Calculated properties

With DFT (PBEsol), we obtain for Al1 Ba2 P1 Pt6 (R-3m, rhombohedral) a N(E) within ~0.2 eV of E_F of 0.437 states/eV per atom, a VRH shear modulus G of 33.08 GPa, an E_VRH of 91.05 GPa, a C11 of 184.4 GPa, a C12 of 91.35 GPa and a C13 of 100.4 GPa.

Calculations on Ga1 Ir1 Y1(001) (Pnma, orthorhombic) (3.8 Å thick layer) with r²SCAN+SOC (remark: doubtful) yield a N(E) within ~0.2 eV of E_F of 0.505 states/eV per atom.